Li2SnO3 (Cmmm) was studied in HSE06 hybrid DFT, where its calculated band gap equals 4.10 eV.
Within r2SCAN meta-GGA, Ti4CuAlN2 (P-6m2) is found to have a volume of 12.7 Å³ per atom.
GeSe2O6 (P2_1/c) ((100) biaxial strain, ε = +0.5%) was studied in DFT (PBEsol), where its energy relative to the unstrained cell equals 0.148 meV/atom and its mean in-plane stress, positive in tension equals 0.342 GPa.
Within r2SCAN meta-GGA, In4PNSb2 (R3m) is found to have a density of states within about 0.2 eV of the Fermi level of 0.154 states/eV per atom.
Within HSE06 hybrid DFT, rock salt BaO (under 2 GPa pressure) is found to have a calculated smallest direct gap of 3.265 eV. When BaO (NaCl type, Fm-3m) at ambient pressure is measured, the smallest direct gap is 3.98 eV (single crystal, 2 K, direct gap at X point).
Within PET-OMat-S (machine-learned potential), MoNb2TaC4 (Pmm2) (remark: without LO-TO splitting) is found to have a highest zone-center phonon of 653 cm⁻¹.
Within DFT-LDA, SbS2 (C2/m) (remark: doubtful: it includes the strain energy of another functional's geometry) is found to have a formation energy of -0.31 eV per atom.
SrYSi (I4/mmm) was studied in BEEF-vdW, where its volume equals 29.9 Å³ per atom.
Within PET-MAD-S 1.6 (machine-learned potential), Zr2ZnAgIn2 (P-6m2) (remark: doubtful: the cell and its end members may not have kept one structure) is found to have an energy of mixing from ZrAgIn and ZrZnIn in the P63/mmc structure of 15.00 meV/atom.
Lu2Zr2O7 (C2/m) was studied in HSE06+BSE, where its refractive index at 589 nm with excitons equals 2.002.
Within PET-MAD-S 1.6+D3(BJ) (machine-learned potential), RaSrBr4 (R-3m) is found to have a bulk modulus of 28 GPa.
BeMn2O3 (Imm2) was studied in r2SCAN meta-GGA (remark: not the ground state; without LO-TO splitting), where its highest zone-center phonon equals 726 cm⁻¹.